First-principles data

Si2N2O (space group Cmc21), F on O's site next to a vacancy of O, charge +1, atom: Si with 3 N at 1.68 Å and 1 F at 1.79 Å, 1.8 Å from the defect by DFT-r2SCAN → ground-state partial charge on silicon from Bader analysis 3.10 e, change in Si Bader charge relative to the perfect crystal -0.03 e
gas-phase dissociative ionization e⁻ + Ta(NtBu)F2 → Ta(NtBu)F⁺ + F + 2 e⁻ by ωB97M-V//ωB97X-D3(BJ) (remark: not checked against measurements) → minimum energy thermochemically required for the reaction at 0 K 13.76 eV